First-principles data

Q: What does scalar-relativistic r²SCAN give for a free pair of neutral argon and iron atoms (Φ = V/V<sub>C</sub>, with V<sub>C</sub> the bare-nucleus Coulomb repulsion, lowest electronic state found) (remark: not checked against measurements)?
A: The ratio of the interatomic potential to the unscreened nuclear Coulomb repulsion at 1.8 Å is 0.000702, the ratio of the interatomic potential to the unscreened nuclear Coulomb repulsion at 2 Å is 0.000345, the ratio of the interatomic potential to the unscreened nuclear Coulomb repulsion at 2.2 Å is 0.000179, the ratio of the interatomic potential to the unscreened nuclear Coulomb repulsion at 2.4 Å is 0.000100, the ratio of the interatomic potential to the unscreened nuclear Coulomb repulsion at 2.6 Å is 5.97e-05 and the ratio of the interatomic potential to the unscreened nuclear Coulomb repulsion at 2.8 Å is 3.63e-05.

Task: estimate the scalar-relativistic r²SCAN result for an isolated pair of neutral C and N atoms (lowest electronic state found, the interaction energy over the bare nuclei's repulsion) (remark: not checked against measurements).
Answer: ratio of the interatomic potential to the unscreened nuclear Coulomb repulsion at 0.05 Å 0.726, ratio of the interatomic potential to the unscreened nuclear Coulomb repulsion at 0.07 Å 0.652, ratio of the interatomic potential to the unscreened nuclear Coulomb repulsion at 0.1 Å 0.562, ratio of the interatomic potential to the unscreened nuclear Coulomb repulsion at 0.125 Å 0.498, ratio of the interatomic potential to the unscreened nuclear Coulomb repulsion at 0.15 Å 0.441 and ratio of the interatomic potential to the unscreened nuclear Coulomb repulsion at 0.2 Å 0.345

Task: estimate the scalar-relativistic r²SCAN result for a free pair of neutral arsenic and iridium atoms (Φ = V/V<sub>C</sub>, with V<sub>C</sub> the bare-nucleus Coulomb repulsion, lowest electronic state found) (remark: not checked against measurements; lacks spin-orbit coupling, which matters here).
Answer: ratio of the interatomic potential to the unscreened nuclear Coulomb repulsion at 1 Å 0.00538, ratio of the interatomic potential to the unscreened nuclear Coulomb repulsion at 1.1 Å 0.00368, ratio of the interatomic potential to the unscreened nuclear Coulomb repulsion at 1.2 Å 0.00246, ratio of the interatomic potential to the unscreened nuclear Coulomb repulsion at 1.3 Å 0.00159, ratio of the interatomic potential to the unscreened nuclear Coulomb repulsion at 1.4 Å 0.000980 and ratio of the interatomic potential to the unscreened nuclear Coulomb repulsion at 1.5 Å 0.000555

Q: What does scalar-relativistic r²SCAN give for an isolated pair of neutral Ti and Nb atoms (lowest electronic state found, the interaction energy over the bare nuclei's repulsion) (remark: not checked against measurements; r2SCAN's free Ti atom has a configuration that isn't the lowest in CCSD(T))?
A: The ratio of the interatomic potential to the unscreened nuclear Coulomb repulsion at 0.9 Å is 0.0124, the ratio of the interatomic potential to the unscreened nuclear Coulomb repulsion at 1 Å is 0.00835, the ratio of the interatomic potential to the unscreened nuclear Coulomb repulsion at 1.1 Å is 0.00552, the ratio of the interatomic potential to the unscreened nuclear Coulomb repulsion at 1.2 Å is 0.00356, the ratio of the interatomic potential to the unscreened nuclear Coulomb repulsion at 1.3 Å is 0.00218 and the ratio of the interatomic potential to the unscreened nuclear Coulomb repulsion at 1.4 Å is 0.00121.

Q: What does scalar-relativistic r²SCAN give for a free pair of neutral arsenic and tellurium atoms (Φ = V/V<sub>C</sub>, with V<sub>C</sub> the bare-nucleus Coulomb repulsion, lowest electronic state found) (remark: not checked against measurements)?
A: The ratio of the interatomic potential to the unscreened nuclear Coulomb repulsion at 1.4 Å is 0.00203, the ratio of the interatomic potential to the unscreened nuclear Coulomb repulsion at 1.5 Å is 0.00138, the ratio of the interatomic potential to the unscreened nuclear Coulomb repulsion at 1.6 Å is 0.000893, the ratio of the interatomic potential to the unscreened nuclear Coulomb repulsion at 1.8 Å is 0.000250, the ratio of the interatomic potential to the unscreened nuclear Coulomb repulsion at 2 Å is -8.9e-05 and the ratio of the interatomic potential to the unscreened nuclear Coulomb repulsion at 2.2 Å is -0.000242.

Task: estimate the scalar-relativistic r²SCAN result for a free pair of neutral potassium and calcium atoms (Φ = V/V<sub>C</sub>, with V<sub>C</sub> the bare-nucleus Coulomb repulsion, lowest electronic state found) (remark: not checked against measurements).
Answer: ratio of the interatomic potential to the unscreened nuclear Coulomb repulsion at 0.2 Å 0.272, ratio of the interatomic potential to the unscreened nuclear Coulomb repulsion at 0.25 Å 0.219, ratio of the interatomic potential to the unscreened nuclear Coulomb repulsion at 0.3 Å 0.175, ratio of the interatomic potential to the unscreened nuclear Coulomb repulsion at 0.35 Å 0.140, ratio of the interatomic potential to the unscreened nuclear Coulomb repulsion at 0.4 Å 0.114 and ratio of the interatomic potential to the unscreened nuclear Coulomb repulsion at 0.45 Å 0.0943

Q: What does scalar-relativistic r²SCAN give for an isolated pair of neutral H and P atoms (lowest electronic state found, the interaction energy over the bare nuclei's repulsion) (remark: not checked against measurements)?
A: The ratio of the interatomic potential to the unscreened nuclear Coulomb repulsion at 0.05 Å is 0.726, the ratio of the interatomic potential to the unscreened nuclear Coulomb repulsion at 0.07 Å is 0.654, the ratio of the interatomic potential to the unscreened nuclear Coulomb repulsion at 0.1 Å is 0.564, the ratio of the interatomic potential to the unscreened nuclear Coulomb repulsion at 0.125 Å is 0.499, the ratio of the interatomic potential to the unscreened nuclear Coulomb repulsion at 0.15 Å is 0.442 and the ratio of the interatomic potential to the unscreened nuclear Coulomb repulsion at 0.2 Å is 0.354.

Q: What does scalar-relativistic r²SCAN give for a free pair of neutral argon and potassium atoms (Φ = V/V<sub>C</sub>, with V<sub>C</sub> the bare-nucleus Coulomb repulsion, lowest electronic state found) (remark: not checked against measurements)?
A: The ratio of the interatomic potential to the unscreened nuclear Coulomb repulsion at 0.45 Å is 0.0979, the ratio of the interatomic potential to the unscreened nuclear Coulomb repulsion at 0.5 Å is 0.0825, the ratio of the interatomic potential to the unscreened nuclear Coulomb repulsion at 0.6 Å is 0.0610, the ratio of the interatomic potential to the unscreened nuclear Coulomb repulsion at 0.7 Å is 0.0470, the ratio of the interatomic potential to the unscreened nuclear Coulomb repulsion at 0.8 Å is 0.0354 and the ratio of the interatomic potential to the unscreened nuclear Coulomb repulsion at 0.9 Å is 0.0260.

Q: What does scalar-relativistic r²SCAN give for a free pair of neutral aluminum and cesium atoms (Φ = V/V<sub>C</sub>, with V<sub>C</sub> the bare-nucleus Coulomb repulsion, lowest electronic state found) (remark: not checked against measurements)?
A: The ratio of the interatomic potential to the unscreened nuclear Coulomb repulsion at 0.6 Å is 0.0463, the ratio of the interatomic potential to the unscreened nuclear Coulomb repulsion at 0.7 Å is 0.0331, the ratio of the interatomic potential to the unscreened nuclear Coulomb repulsion at 0.8 Å is 0.0237, the ratio of the interatomic potential to the unscreened nuclear Coulomb repulsion at 0.9 Å is 0.0175, the ratio of the interatomic potential to the unscreened nuclear Coulomb repulsion at 1 Å is 0.0134 and the ratio of the interatomic potential to the unscreened nuclear Coulomb repulsion at 1.1 Å is 0.0105.

Q: What does scalar-relativistic r²SCAN give for a free pair of neutral fluorine and arsenic atoms (Φ = V/V<sub>C</sub>, with V<sub>C</sub> the bare-nucleus Coulomb repulsion, lowest electronic state found) (remark: not checked against measurements)?
A: The ratio of the interatomic potential to the unscreened nuclear Coulomb repulsion at 0.45 Å is 0.0860, the ratio of the interatomic potential to the unscreened nuclear Coulomb repulsion at 0.5 Å is 0.0701, the ratio of the interatomic potential to the unscreened nuclear Coulomb repulsion at 0.6 Å is 0.0482, the ratio of the interatomic potential to the unscreened nuclear Coulomb repulsion at 0.7 Å is 0.0339, the ratio of the interatomic potential to the unscreened nuclear Coulomb repulsion at 0.8 Å is 0.0228 and the ratio of the interatomic potential to the unscreened nuclear Coulomb repulsion at 0.9 Å is 0.0146.

Task: estimate the scalar-relativistic r²SCAN result for a free pair of neutral zinc and silver atoms (Φ = V/V<sub>C</sub>, with V<sub>C</sub> the bare-nucleus Coulomb repulsion, lowest electronic state found) (remark: not checked against measurements).
Answer: ratio of the interatomic potential to the unscreened nuclear Coulomb repulsion at 0.3 Å 0.130, ratio of the interatomic potential to the unscreened nuclear Coulomb repulsion at 0.35 Å 0.102, ratio of the interatomic potential to the unscreened nuclear Coulomb repulsion at 0.4 Å 0.0810, ratio of the interatomic potential to the unscreened nuclear Coulomb repulsion at 0.45 Å 0.0658, ratio of the interatomic potential to the unscreened nuclear Coulomb repulsion at 0.5 Å 0.0525 and ratio of the interatomic potential to the unscreened nuclear Coulomb repulsion at 0.6 Å 0.0331

Task: estimate the scalar-relativistic r²SCAN result for a free pair of neutral strontium and osmium atoms (Φ = V/V<sub>C</sub>, with V<sub>C</sub> the bare-nucleus Coulomb repulsion, lowest electronic state found) (remark: not checked against measurements).
Answer: ratio of the interatomic potential to the unscreened nuclear Coulomb repulsion at 0.8 Å 0.0117, ratio of the interatomic potential to the unscreened nuclear Coulomb repulsion at 0.9 Å 0.00799 and ratio of the interatomic potential to the unscreened nuclear Coulomb repulsion at 1 Å 0.00543

Q: What does scalar-relativistic r²SCAN give for a free pair of neutral arsenic and tungsten atoms (Φ = V/V<sub>C</sub>, with V<sub>C</sub> the bare-nucleus Coulomb repulsion, lowest electronic state found) (remark: not checked against measurements)?
A: The ratio of the interatomic potential to the unscreened nuclear Coulomb repulsion at 0.35 Å is 0.0837, the ratio of the interatomic potential to the unscreened nuclear Coulomb repulsion at 0.4 Å is 0.0650, the ratio of the interatomic potential to the unscreened nuclear Coulomb repulsion at 0.45 Å is 0.0514, the ratio of the interatomic potential to the unscreened nuclear Coulomb repulsion at 0.5 Å is 0.0411, the ratio of the interatomic potential to the unscreened nuclear Coulomb repulsion at 0.6 Å is 0.0259 and the ratio of the interatomic potential to the unscreened nuclear Coulomb repulsion at 0.7 Å is 0.0166.

Q: What does scalar-relativistic r²SCAN give for a free pair of neutral chromium and cobalt atoms (Φ = V/V<sub>C</sub>, with V<sub>C</sub> the bare-nucleus Coulomb repulsion, lowest electronic state found) (remark: not checked against measurements; r2SCAN's free Co atom has a configuration that isn't the lowest in CCSD(T))?
A: The ratio of the interatomic potential to the unscreened nuclear Coulomb repulsion at 1.4 Å is 0.000759, the ratio of the interatomic potential to the unscreened nuclear Coulomb repulsion at 1.5 Å is 0.000426, the ratio of the interatomic potential to the unscreened nuclear Coulomb repulsion at 1.6 Å is 0.000227, the ratio of the interatomic potential to the unscreened nuclear Coulomb repulsion at 1.8 Å is -1.24e-05 and the ratio of the interatomic potential to the unscreened nuclear Coulomb repulsion at 2 Å is -0.000197.

Q: What does scalar-relativistic r²SCAN give for a free pair of neutral bromine and cesium atoms (Φ = V/V<sub>C</sub>, with V<sub>C</sub> the bare-nucleus Coulomb repulsion, lowest electronic state found) (remark: not checked against measurements)?
A: The ratio of the interatomic potential to the unscreened nuclear Coulomb repulsion at 2.2 Å is 2.77e-05, the ratio of the interatomic potential to the unscreened nuclear Coulomb repulsion at 2.4 Å is -0.000186 and the ratio of the interatomic potential to the unscreened nuclear Coulomb repulsion at 2.6 Å is -0.000322.

Q: What does scalar-relativistic r²SCAN give for a free pair of neutral aluminum and technetium atoms (Φ = V/V<sub>C</sub>, with V<sub>C</sub> the bare-nucleus Coulomb repulsion, lowest electronic state found) (remark: not checked against measurements)?
A: The ratio of the interatomic potential to the unscreened nuclear Coulomb repulsion at 0.5 Å is 0.0671, the ratio of the interatomic potential to the unscreened nuclear Coulomb repulsion at 0.6 Å is 0.0452, the ratio of the interatomic potential to the unscreened nuclear Coulomb repulsion at 0.7 Å is 0.0322 and the ratio of the interatomic potential to the unscreened nuclear Coulomb repulsion at 0.8 Å is 0.0235.

Q: What does scalar-relativistic r²SCAN give for a free pair of neutral copper and iridium atoms (Φ = V/V<sub>C</sub>, with V<sub>C</sub> the bare-nucleus Coulomb repulsion, lowest electronic state found) (remark: not checked against measurements; lacks spin-orbit coupling, which matters here)?
A: The ratio of the interatomic potential to the unscreened nuclear Coulomb repulsion at 1.6 Å is 0.000340, the ratio of the interatomic potential to the unscreened nuclear Coulomb repulsion at 1.8 Å is 2.78e-05, the ratio of the interatomic potential to the unscreened nuclear Coulomb repulsion at 2 Å is -0.000116 and the ratio of the interatomic potential to the unscreened nuclear Coulomb repulsion at 2.2 Å is -0.000172.

Task: estimate the scalar-relativistic r²SCAN result for a free pair of neutral chromium and platinum atoms (Φ = V/V<sub>C</sub>, with V<sub>C</sub> the bare-nucleus Coulomb repulsion, lowest electronic state found) (remark: not checked against measurements).
Answer: ratio of the interatomic potential to the unscreened nuclear Coulomb repulsion at 0.3 Å 0.115, ratio of the interatomic potential to the unscreened nuclear Coulomb repulsion at 0.35 Å 0.0894, ratio of the interatomic potential to the unscreened nuclear Coulomb repulsion at 0.4 Å 0.0694, ratio of the interatomic potential to the unscreened nuclear Coulomb repulsion at 0.45 Å 0.0547, ratio of the interatomic potential to the unscreened nuclear Coulomb repulsion at 0.5 Å 0.0438 and ratio of the interatomic potential to the unscreened nuclear Coulomb repulsion at 0.6 Å 0.0288

Task: estimate the scalar-relativistic r²SCAN result for a free pair of neutral nitrogen and tin atoms (Φ = V/V<sub>C</sub>, with V<sub>C</sub> the bare-nucleus Coulomb repulsion, lowest electronic state found) (remark: not checked against measurements).
Answer: ratio of the interatomic potential to the unscreened nuclear Coulomb repulsion at 1 Å 0.0115, ratio of the interatomic potential to the unscreened nuclear Coulomb repulsion at 1.1 Å 0.00774, ratio of the interatomic potential to the unscreened nuclear Coulomb repulsion at 1.2 Å 0.00492, ratio of the interatomic potential to the unscreened nuclear Coulomb repulsion at 1.3 Å 0.00284, ratio of the interatomic potential to the unscreened nuclear Coulomb repulsion at 1.4 Å 0.00135 and ratio of the interatomic potential to the unscreened nuclear Coulomb repulsion at 1.5 Å 0.000324

Task: estimate the scalar-relativistic r²SCAN result for a free pair of neutral nickel and lead atoms (Φ = V/V<sub>C</sub>, with V<sub>C</sub> the bare-nucleus Coulomb repulsion, lowest electronic state found) (remark: not checked against measurements; lacks spin-orbit coupling, which matters here).
Answer: ratio of the interatomic potential to the unscreened nuclear Coulomb repulsion at 1 Å 0.00580, ratio of the interatomic potential to the unscreened nuclear Coulomb repulsion at 1.1 Å 0.00403, ratio of the interatomic potential to the unscreened nuclear Coulomb repulsion at 1.2 Å 0.00277, ratio of the interatomic potential to the unscreened nuclear Coulomb repulsion at 1.3 Å 0.00189, ratio of the interatomic potential to the unscreened nuclear Coulomb repulsion at 1.4 Å 0.00128 and ratio of the interatomic potential to the unscreened nuclear Coulomb repulsion at 1.5 Å 0.000842

Task: estimate the scalar-relativistic r²SCAN result for a free pair of neutral boron and phosphorus atoms (Φ = V/V<sub>C</sub>, with V<sub>C</sub> the bare-nucleus Coulomb repulsion, lowest electronic state found) (remark: not checked against measurements).
Answer: ratio of the interatomic potential to the unscreened nuclear Coulomb repulsion at 0.3 Å 0.232, ratio of the interatomic potential to the unscreened nuclear Coulomb repulsion at 0.35 Å 0.190, ratio of the interatomic potential to the unscreened nuclear Coulomb repulsion at 0.4 Å 0.155, ratio of the interatomic potential to the unscreened nuclear Coulomb repulsion at 0.45 Å 0.127, ratio of the interatomic potential to the unscreened nuclear Coulomb repulsion at 0.5 Å 0.104 and ratio of the interatomic potential to the unscreened nuclear Coulomb repulsion at 0.6 Å 0.0730

Task: estimate the scalar-relativistic r²SCAN result for a free pair of neutral silver and tantalum atoms (Φ = V/V<sub>C</sub>, with V<sub>C</sub> the bare-nucleus Coulomb repulsion, lowest electronic state found) (remark: not checked against measurements).
Answer: ratio of the interatomic potential to the unscreened nuclear Coulomb repulsion at 0.9 Å 0.00725 and ratio of the interatomic potential to the unscreened nuclear Coulomb repulsion at 1 Å 0.00491

Task: estimate the scalar-relativistic r²SCAN result for a free pair of neutral tungsten and platinum atoms (Φ = V/V<sub>C</sub>, with V<sub>C</sub> the bare-nucleus Coulomb repulsion, lowest electronic state found) (remark: not checked against measurements).
Answer: ratio of the interatomic potential to the unscreened nuclear Coulomb repulsion at 0.45 Å 0.0411, ratio of the interatomic potential to the unscreened nuclear Coulomb repulsion at 0.5 Å 0.0321, ratio of the interatomic potential to the unscreened nuclear Coulomb repulsion at 0.6 Å 0.0195, ratio of the interatomic potential to the unscreened nuclear Coulomb repulsion at 0.7 Å 0.0124, ratio of the interatomic potential to the unscreened nuclear Coulomb repulsion at 0.8 Å 0.00812 and ratio of the interatomic potential to the unscreened nuclear Coulomb repulsion at 0.9 Å 0.00536

Q: What does scalar-relativistic r²SCAN give for a free pair of neutral boron and lanthanum atoms (Φ = V/V<sub>C</sub>, with V<sub>C</sub> the bare-nucleus Coulomb repulsion, lowest electronic state found) (remark: not checked against measurements; r2SCAN's free La atom has a configuration that isn't the lowest in CCSD(T))?
A: The ratio of the interatomic potential to the unscreened nuclear Coulomb repulsion at 0.8 Å is 0.0258, the ratio of the interatomic potential to the unscreened nuclear Coulomb repulsion at 0.9 Å is 0.0187, the ratio of the interatomic potential to the unscreened nuclear Coulomb repulsion at 1 Å is 0.0132, the ratio of the interatomic potential to the unscreened nuclear Coulomb repulsion at 1.1 Å is 0.00899, the ratio of the interatomic potential to the unscreened nuclear Coulomb repulsion at 1.2 Å is 0.00589 and the ratio of the interatomic potential to the unscreened nuclear Coulomb repulsion at 1.3 Å is 0.00370.

Q: What does scalar-relativistic r²SCAN give for an isolated pair of neutral Mg and Y atoms (lowest electronic state found, the interaction energy over the bare nuclei's repulsion) (remark: not checked against measurements)?
A: The ratio of the interatomic potential to the unscreened nuclear Coulomb repulsion at 0.5 Å is 0.0723, the ratio of the interatomic potential to the unscreened nuclear Coulomb repulsion at 0.6 Å is 0.0490, the ratio of the interatomic potential to the unscreened nuclear Coulomb repulsion at 0.7 Å is 0.0339, the ratio of the interatomic potential to the unscreened nuclear Coulomb repulsion at 0.8 Å is 0.0246, the ratio of the interatomic potential to the unscreened nuclear Coulomb repulsion at 0.9 Å is 0.0187 and the ratio of the interatomic potential to the unscreened nuclear Coulomb repulsion at 1 Å is 0.0145.

Q: What does scalar-relativistic r²SCAN give for a free pair of neutral magnesium and thallium atoms (Φ = V/V<sub>C</sub>, with V<sub>C</sub> the bare-nucleus Coulomb repulsion, lowest electronic state found) (remark: not checked against measurements)?
A: The ratio of the interatomic potential to the unscreened nuclear Coulomb repulsion at 0.6 Å is 0.0349, the ratio of the interatomic potential to the unscreened nuclear Coulomb repulsion at 0.7 Å is 0.0244 and the ratio of the interatomic potential to the unscreened nuclear Coulomb repulsion at 0.8 Å is 0.0175.

Task: estimate the scalar-relativistic r²SCAN result for a free pair of neutral scandium and platinum atoms (Φ = V/V<sub>C</sub>, with V<sub>C</sub> the bare-nucleus Coulomb repulsion, lowest electronic state found) (remark: not checked against measurements).
Answer: ratio of the interatomic potential to the unscreened nuclear Coulomb repulsion at 0.7 Å 0.0203, ratio of the interatomic potential to the unscreened nuclear Coulomb repulsion at 0.8 Å 0.0134 and ratio of the interatomic potential to the unscreened nuclear Coulomb repulsion at 0.9 Å 0.00894

Task: estimate the scalar-relativistic r²SCAN result for a free pair of neutral cesium and bismuth atoms (Φ = V/V<sub>C</sub>, with V<sub>C</sub> the bare-nucleus Coulomb repulsion, lowest electronic state found) (remark: not checked against measurements).
Answer: ratio of the interatomic potential to the unscreened nuclear Coulomb repulsion at 0.4 Å 0.0580, ratio of the interatomic potential to the unscreened nuclear Coulomb repulsion at 0.45 Å 0.0460, ratio of the interatomic potential to the unscreened nuclear Coulomb repulsion at 0.5 Å 0.0373, ratio of the interatomic potential to the unscreened nuclear Coulomb repulsion at 0.6 Å 0.0250, ratio of the interatomic potential to the unscreened nuclear Coulomb repulsion at 0.7 Å 0.0171 and ratio of the interatomic potential to the unscreened nuclear Coulomb repulsion at 0.8 Å 0.0121

Q: What does scalar-relativistic r²SCAN give for an isolated pair of neutral Hf and W atoms (lowest electronic state found, the interaction energy over the bare nuclei's repulsion) (remark: not checked against measurements; lacks spin-orbit coupling, which matters here)?
A: The ratio of the interatomic potential to the unscreened nuclear Coulomb repulsion at 1.1 Å is 0.00218, the ratio of the interatomic potential to the unscreened nuclear Coulomb repulsion at 1.2 Å is 0.00143, the ratio of the interatomic potential to the unscreened nuclear Coulomb repulsion at 1.3 Å is 0.000919, the ratio of the interatomic potential to the unscreened nuclear Coulomb repulsion at 1.4 Å is 0.000576, the ratio of the interatomic potential to the unscreened nuclear Coulomb repulsion at 1.5 Å is 0.000346 and the ratio of the interatomic potential to the unscreened nuclear Coulomb repulsion at 1.6 Å is 0.000192.

Q: What does scalar-relativistic r²SCAN give for a free pair of neutral rubidium and antimony atoms (Φ = V/V<sub>C</sub>, with V<sub>C</sub> the bare-nucleus Coulomb repulsion, lowest electronic state found) (remark: not checked against measurements)?
A: The ratio of the interatomic potential to the unscreened nuclear Coulomb repulsion at 0.7 Å is 0.0247, the ratio of the interatomic potential to the unscreened nuclear Coulomb repulsion at 0.8 Å is 0.0171, the ratio of the interatomic potential to the unscreened nuclear Coulomb repulsion at 0.9 Å is 0.0120, the ratio of the interatomic potential to the unscreened nuclear Coulomb repulsion at 1 Å is 0.00867, the ratio of the interatomic potential to the unscreened nuclear Coulomb repulsion at 1.1 Å is 0.00641 and the ratio of the interatomic potential to the unscreened nuclear Coulomb repulsion at 1.2 Å is 0.00480.

Q: What does scalar-relativistic r²SCAN give for an isolated pair of neutral Cr and Os atoms (lowest electronic state found, the interaction energy over the bare nuclei's repulsion) (remark: not checked against measurements; lacks spin-orbit coupling, which matters here)?
A: The ratio of the interatomic potential to the unscreened nuclear Coulomb repulsion at 1 Å is 0.00490, the ratio of the interatomic potential to the unscreened nuclear Coulomb repulsion at 1.1 Å is 0.00315, the ratio of the interatomic potential to the unscreened nuclear Coulomb repulsion at 1.2 Å is 0.00195, the ratio of the interatomic potential to the unscreened nuclear Coulomb repulsion at 1.3 Å is 0.00115, the ratio of the interatomic potential to the unscreened nuclear Coulomb repulsion at 1.4 Å is 0.000622 and the ratio of the interatomic potential to the unscreened nuclear Coulomb repulsion at 1.5 Å is 0.000291.

Q: What does scalar-relativistic r²SCAN give for an isolated pair of neutral K and Hf atoms (lowest electronic state found, the interaction energy over the bare nuclei's repulsion) (remark: not checked against measurements; lacks spin-orbit coupling, which matters here)?
A: The ratio of the interatomic potential to the unscreened nuclear Coulomb repulsion at 1 Å is 0.00725, the ratio of the interatomic potential to the unscreened nuclear Coulomb repulsion at 1.1 Å is 0.00525, the ratio of the interatomic potential to the unscreened nuclear Coulomb repulsion at 1.2 Å is 0.00385, the ratio of the interatomic potential to the unscreened nuclear Coulomb repulsion at 1.3 Å is 0.00285, the ratio of the interatomic potential to the unscreened nuclear Coulomb repulsion at 1.4 Å is 0.00212 and the ratio of the interatomic potential to the unscreened nuclear Coulomb repulsion at 1.5 Å is 0.00156.